Compound	Symmetry	System	Functional	Remark	ΔE_sub [eV]
PbHfO3	R3c	Al substituting for Pb, 1 in 6	GGA-PBEsol	-	-0.52
zinc-blende CdS	F-43m	Be substituting for Cd, 1 in 16	r²SCAN	-	-0.42
Fe12PtPd3	Im-3m	Cd atom occupying a Pd lattice site (Cd_Pd), 1 in 6	r²SCAN	doubtful: it includes the strain energy of another functional's geometry	1.31
PdAgF4	C2/c	O atom occupying a F lattice site (O_F) (2-fold site), 1 in 16	HSE	doubtful: it includes the strain energy of another functional's geometry	1.55
CuGa5Te8	C2	Se atom occupying a Te lattice site (Se_Te) (site 1 of 4), 1 in 24	r2SCAN+SOC	doubtful: it includes the strain energy of another functional's geometry	-0.34
V6RhPt	Pm-3	Ir atom occupying a Rh lattice site (Ir_Rh), 1 in 4	HSE	-	-0.78
ordered Mg0.5Zn0.5Rh2Ga	P4/mmm	Co atom occupying a Zn lattice site (Co_Zn), 1 in 4	GGA-PBEsol	-	1.49
Ru2Al3	I4/mmm	Ga atom occupying a Ru lattice site (Ga_Ru), 1 in 18	HSE	doubtful: it includes the strain energy of another functional's geometry	1.88
RhCuAl2	Fm-3m	Sn atom occupying an Al lattice site (Sn_Al), 1 in 16	HSE	-	1.44
wurtzite-stannite Cu2ZnGeS4	Pmn2_1	Pb atom occupying a Cu lattice site (Pb_Cu), 1 in 8	SOGGA	-	1.87
Mn5NiS8	I-4m2	Zn atom occupying a Mn lattice site (Zn_Mn) (4-fold site), 1 in 10	r²SCAN	doubtful	0.35
Ag2HgSnS2Te2	Fmm2	Pb atom occupying an Ag lattice site (Pb_Ag), 1 in 8	r2SCAN+rVV10	-	0.33
beta′-MoO3	P2_1/c	Zr atom occupying a Mo lattice site (Zr_Mo) (site 2 of 2), 1 in 8	r²SCAN	-	-0.12
ZrSnS3Se	P3m1	La atom occupying a Zr lattice site (La_Zr) (site 2 of 2), 1 in 6	vdW-DF-C09	doubtful: it includes the strain energy of another functional's geometry	0.33
Ca5AuSi2	Fmmm	Na substituting for Ca (site 2 of 3), 1 in 20	r²SCAN	-	0.95
Y4O	Pm-3m	F atom occupying an O lattice site (F_O), 1 in 8	optPBE-vdW	doubtful: it includes the strain energy of another functional's geometry	0.73
Y2Cu3InGa4	C222	Al substituting for Ga (site 1 of 3), 1 in 12	HSE	-	-0.03
Y5Si3	P6_3/mcm	Re atom occupying a Si lattice site (Re_Si), 1 in 12	MACE-MPA-0 (machine-learned potential)	-	2.77
η-Ti3Cu3O	-	F atom occupying an O lattice site (F_O), 1 in 4	HSE	-	2.52
Ti5Sn3	P63/mcm	Y substituting for Ti (15-fold site), 1 in 20	LDA	doubtful: it includes the strain energy of another functional's geometry	-0.45
Sn3Ge8Si	Pmm2	P atom occupying a Sn lattice site (P_Sn) (next to 2 Si and 2 Sn), 1 in 12	r²SCAN	-	0.05
Ta3B2	P4/mbm	Cl atom occupying a B lattice site (Cl_B), 1 in 12	PET-MAD-S 1.6 (machine-learned potential)	-	3.64
antiperovskite Ba3SnO	-	P atom occupying an O lattice site (P_O), 1 in 8	BEEF-vdW	doubtful	4.49
BaZn2Ga6	P4/mmm	Ge substituting for Ga (10-fold site), 1 in 24	PBEsol+D3(BJ)	doubtful: it includes the strain energy of another functional's geometry	0.27
ordered In0.75Al0.25Sb	I-42m	Hg atom occupying an In lattice site (Hg_In) (site 2 of 2), 1 in 12	r²SCAN	-	1.04
Ir2NiCu2Al5	Amm2	Si atom occupying an Al lattice site (Si_Al) (next to 6 Al, 6 Cu and 2 Ni), 1 in 20	HSE	doubtful: it includes the strain energy of another functional's geometry	1.10
D03-ordered Fe3Al	-	Ta atom occupying a Fe lattice site (Ta_Fe) (next to 8 Fe), 1 in 24	r2SCAN+rVV10	doubtful: it includes the strain energy of another functional's geometry	0.36
γ-MoC	P-6m2	Ga atom occupying a Mo lattice site (Ga_Mo), 1 in 18	r²SCAN	-	4.28
Y4RuPt3	P4/mmm	Hf atom occupying an Y lattice site (Hf_Y) (14-fold site), 1 in 16	GGA-PBEsol	-	-0.15
YCuAl2	C2/m	La atom occupying an Y lattice site (La_Y) (20-fold site), 1 in 9	PET-MAD-S 1.6 (machine-learned potential)	-	0.08
HgZnTe2	Pmn21	Sb substituting for Te (next to 3 Hg and 1 Zn), 1 in 16	HSE	doubtful: it includes the strain energy of another functional's geometry	1.45
rutile RuO2	-	S atom occupying an O lattice site (S_O), 1 in 16	HSE	doubtful: it includes the strain energy of another functional's geometry	2.57